Simulation summary

Within MACE-MPA-0 (machine-learned potential), La substituting for Sc (site 1 of 2) in Lu3ScO6 [R-3] (1 in 4) is found to have a ΔE_sub of 2.33 eV.
A substitutional Cd impurity at the Tl site (Cd_Tl) in Tl2ReCl6 [#225] (1 in every 8 substituted) was studied in LDA (remark: not the ground state; doubtful: it includes the strain energy of another functional's geometry), where its ΔE_sub equals 1.63 eV.
Within LDA, Hg substituting for Al in ScAlN2 [Pmc21] (1 in 8) (remark: doubtful: it includes the strain energy of another functional's geometry) is found to have a ΔE_sub of 5.50 eV.
A substitutional Mn impurity at the Si site (Mn_Si) in B20 cobalt monosilicide [#198] (1 in every 16 substituted) was studied in PET-OMat-S (machine-learned potential), where its ΔE_sub equals 1.38 eV.
A substitutional Li impurity at the Ga site (Li_Ga) in Mo2Ga2C [#194] (1 in every 16 substituted) was studied in PET-OMat-S (machine-learned potential), where its ΔE_sub equals 0.88 eV.
A substitutional Hf impurity at the vanadium site (Hf_V) in Nb2VMo [#216] (1 in every 8 substituted) was studied in LDA (remark: doubtful: it includes the strain energy of another functional's geometry), where its ΔE_sub equals 0.25 eV.
A substitutional Ir impurity at the Al site (Ir_Al) (11-fold site) in Cu2Al3 [#164] (1 in every 18 substituted) was studied in HSE (remark: doubtful), where its ΔE_sub equals -1.87 eV.
Within r2SCAN+SOC, a substitutional Ga impurity at the Si site (Ga_Si) in YRuPdSi2 [#119] (1 in every 10 substituted) (remark: doubtful: it includes the strain energy of another functional's geometry) is found to have a ΔE_sub of 0.58 eV.
Within r²SCAN, Pt substituting for Au (site 2 of 3) in Au6Si [P4/mmm] (1 in 24) is found to have a ΔE_sub of 0.29 eV.
Within r2SCAN+rVV10, a substitutional Pb impurity at the Al site (Pb_Al) (next to 6 Al and 6 Mn) in MnAl2 [#63] (1 in every 24 substituted) (remark: not the ground state; doubtful: it includes the strain energy of another functional's geometry) is found to have a ΔE_sub of 2.30 eV.
Al substituting for B (site 2 of 3) in KB3S5 [P1] (1 in 12) was studied in PET-OMAD-S (machine-learned potential), where its ΔE_sub equals -0.86 eV.
Within N12, Au substituting for In in Mg5Zn2In [Fmmm] (1 in 4) (remark: doubtful: it includes the strain energy of another functional's geometry) is found to have a ΔE_sub of -1.08 eV.